## Ag2In3 [C2/m, No. 12], (100) surface plane, d_slab = 13.5 Å
HISS results
work function Φ: 4.11 eV

## LaPdIn2 [Cmcm, No. 63], (001) surface plane, d_slab = 11.2 Å
mBEEF results
DOS near EF (about ±0.2 eV): 0.623 states/eV per atom

## YWO4 [Cmmm, No. 65], (010) surface plane, d_slab = 13.8 Å
DFT-r2SCAN results
surface energy: 0.71 J m-2

## MgHfPtZn [F-43m, No. 216], point defect Hf_Pt^{0}, supercell size: 32 atoms
SG4 results
DOS near EF (about ±0.4 eV): 0.588 states/eV per atom

## ZrCoNiSn [F-43m, No. 216]
MACE-MPA-0 (machine-learned potential) results
remark: without LO-TO splitting
ω_max(Γ): 192 cm-1

## iron dinitride [Pnnm, No. 58]
DFT (LDA) results
DOS near EF (about ±0.2 eV): 0.901 states/eV per atom

## Ca3AuIn3Ge2 [P-62m, No. 189]
DFT-r2SCAN results
cell volume per atom: 23.6 Å^3/atom

## YOs2Si2 [I4/mmm, No. 139], (100) surface plane, d_slab = 4.1 Å
DFT-r2SCAN results
DOS near EF (about ±0.2 eV): 0.922 states/eV per atom

## ThTlTe2Cl [P-1, No. 2], point defect S_Cl, on 1 of 6 sublattice sites
DFT-HSE06 results
calculated maximum bandgap in the neighbourhood of the Fermi energy: 1.848 eV
calculated HOMO-LUMO gap: 0.000 eV

## Pb2ZnO2Cl2 [C2/m, No. 12], two-dimensional structure, 1-layer slab
DFT-HSE06 results
calculated band gap: 4.37 eV

## SnGe4Si [Cm, No. 8], (010) surface plane, H-terminated 6.1 Å slab
DFT-HSE06 results
calculated direct band gap: 2.014 eV
excess energy per unit surface area vs. the bulk and free H2 molecules: 0.260 J m-2

## Ca5Ir3S12 [P-62m, No. 189]
SevenNet-l3i5 (machine-learned potential) results
heat of formation: -1.08 eV per atom

## NpAu2Si2 [I4/mmm], (100) surface, 8.3 Å film
DFT (LDA) results
remark: doubtful: it includes the strain energy of another functional's geometry
surface energy: 1.58 J m-2

## Y3Cu2Ga9 [C2/m, No. 12], point defect Sn_Ga (6-fold site), on 1 of 18 sublattice sites
HISS results
DOS near EF (about ±0.4 eV): 0.256 states/eV per atom

## In4TeSe2S [Pm, No. 6]
HSE06+D3(BJ) results
calculated band gap: 1.22 eV

## V4SiSe8 [F-43m, No. 216]
DFT-r2SCAN results
cell volume per atom: 20.0 Å^3/atom

## K2Li3I5 [C2/m], neutral K vacancy, 30-atom cell, from the pure elements
SCAN results
remark: doubtful: it includes the strain energy of another functional's geometry
defect formation energy: 4.46 eV

## Sc2Ta3C4 [C2/m, No. 12]
DFT-PBEsol results
remark: without LO-TO splitting
ω_max(Γ): 708 cm-1

## CaNiSb2 [P4/nmm], (100) surface, 10.8 Å film
HISS results
remark: doubtful
DOS near EF (about ±0.2 eV): 0.471 states/eV per atom

## MgTaN2 [I4_1/amd, No. 141], point defect O_N, on 1 of 16 sublattice sites
DFT-PBEsol results
substitutional energy: -2.08 eV

## Pd6Ag5Bi [Cmmm]
PET-OMat-S (machine-learned potential) results
modulus of rigidity (Hill average): 34.61 GPa
Young's modulus E in the Hill approximation: 94.42 GPa
Poisson's ratio (Hill): 0.364
polycrystalline P-wave velocity: 3.798 km s⁻¹
transverse elastic wave velocity in the polycrystal: 1.756 km s⁻¹
Debye temperature ΘD from the average sound velocity: 228.6 K

## TaNi3 [Pm-3n, No. 223], point defect Cu_Ni, on 1 of 24 sublattice sites
DFT-r2SCAN results
DOS near EF (about ±0.4 eV): 0.797 states/eV per atom

## Fe5O8 [C2/m, No. 12], (100) surface plane, d_slab = 4.8 Å
LDA+U results
DOS near EF (about ±0.2 eV): 0.372 states/eV per atom
spin polarisation near the Fermi level: 100 %
largest on-site spin moment: 3.880 Bohr magnetons

## Zr2Ag3 [I4/mmm, No. 139], (110) surface plane, d_slab = 7.1 Å
r2SCAN+SOC results
DOS near EF (about ±0.2 eV): 0.894 states/eV per atom